Crystal	Symmetry	Functional	Result	measured
Sr2Sc7Hf2In3C2O2N	P4mm	r2SCAN	density 5.74 g/cm³; cohesive energy 5.42 eV/atom; states at Fermi level 0.448 per eV per atom	-
Na10YSb9Te20	C2/c	r2SCAN+rVV10	density 5.32 g/cm³; energy above competing phases 5 meV/atom; cohesive energy 2.90 eV/atom	-
brucite (magnesium hydroxide)	-	r2SCAN+rVV10	density 2.47 g/cm³; energy above competing phases -21 meV/atom; cohesive energy 4.35 eV/atom	density = 2.4 g/cm³ (brucite, synthetic), cohesive energy = 2005.9 kJ/mol (298.15 K, atomisation enthalpy at 298 K)
BiGeTe3	Cmc21	optB86b-vdW	density 6.50 g/cm³; energy above competing phases 13 meV/atom	-